With r2SCAN+rVV10, we obtain for NaBr2Cl in Pnma a ρ of 3.20 g/cm³ and an E<sub>coh</sub> of 2.38 eV atom⁻¹. With HSE06, we obtain for BiRu3IrTe3Se4 in R3 a theoretical E<sub>g</sub> (direct) of 0.89 eV. With r²SCAN, we obtain for Cu<sub>2</sub>ZnSiSe<sub>4</sub> in I-42m an average volume per atom of 21.1 Å³/atom. With r²SCAN, we obtain for CdGaSbS in Pmn2<sub>1</sub> a total magnetic moment per atom of 0.00 μ_B/atom. Calculations on Be<sub>3</sub>SiAs<sub>2</sub>Se<sub>2</sub> in Pmc2<sub>1</sub> with r2SCAN+rVV10 yield a theoretical energy band gap of 1.63 eV. Calculations on Cs4BaSr3Sb3AsO12 in P3 with r²SCAN yield a max. principal κ<sub>L</sub> (300 K, BTE, r2SCAN) of 1.41 W/m·K. Calculations on LiLuMg<sub>18</sub>Se<sub>16</sub>S<sub>4</sub> in P4/mmm with HSE06 yield a theoretical energy band gap of 2.79 eV. With r²SCAN, we obtain for Ti2SiC in P63/mmc a bulk elastic modulus of 174 GPa. Calculations on Sc<sub>2</sub>Mg<sub>3</sub>Ga<sub>2</sub>B<sub>8</sub> in P-3m1 with r²SCAN yield a ρ of 3.72 g/cm³, a formation energy with respect to competing phases of 145 meV/atom, an E<sub>coh</sub> of 4.88 eV atom⁻¹ and a total DOS at the Fermi energy of 0.37 per eV per atom. With r2SCAN, on the structure from HSEsol, we obtain for Ga4SnS4 in Pa-3 a high-frequency dielectric constant calculated with r2SCAN of 7.53. Calculations on K<sub>2</sub>ZnSb in R3m with r²SCAN yield an average volume per atom of 42.3 Å³/atom. Calculations on ZnBeS<sub>2</sub> in P-4m2 with G0W0 from r2SCAN (with r2SCAN's spin-orbit coupling added) yield a theoretical direct bandgap E<sub>g</sub>,dir (G0W0 with SOC) of 4.74 eV and a lowest direct bandgap relative to the fundamental bandgap (one-shot GW with spin-orbit interaction) of 0.12 eV.